DFT results

Al$_{2}$NiPt (I$\bar{4}$m2) / GGA-PBEsol / bulk modulus B$_{0}$: 186 GPa
CdZn5S4Se2 (P3m1) / GGA-PBEsol / bulk modulus B$_{0}$: 70 GPa
CsKS (P42/mmc) / PET-OMAD-S (machine-learned potential) / bulk modulus B$_{0}$: 17 GPa
Al7P2AsSb4 (R3m) / GGA-PBEsol / bulk modulus B$_{0}$: 62 GPa